First-principles data

Formula  Case  Theory  Remark  Thermodynamically stable charge state for all Fermi levels in the gap of amorphous InGa3Zn2O8 [e]
Ga-on-Al substitutional defect near the amorphous Al2O3/amorphous InGa3Zn2O8 heterointerface  1.8 Å into the amorphous Al2O3 from interface 1, at a site bonded to 4 O  r2SCAN  one site in one model; shallow levels aren't counted  0.00
Hf-on-Ga substitutional defect near the amorphous HfO2/amorphous InGa3Zn2O8 heterointerface  6.2 Å into the amorphous InGa3Zn2O8 from interface 1, at a site bonded to 5 O  TASK  one site in one model; shallow levels aren't counted  1